WMoRuCu in #25 was studied in DFT (PBEsol), where its cell volume per atom equals 14 Å³/atom.